DFT results

[MS-PBEl] rock-salt neptunium monophosphide: density of states within about 0.2 eV of the Fermi level = 3.362 states/eV per atom, mean Fermi velocity = 0.822 10⁵ m/s, spin polarisation near the Fermi level = 91.40 %, largest spin moment on one atom = 3.566 μB [observed: ordered moment = 1.8 μB (NaCl type, for Np, smaller of two moments in 3+3- structure)]